{"compound": "HfNb3C4", "space_group": "C2/m", "method": "r2SCAN", "volume [Å³ per atom]": 12}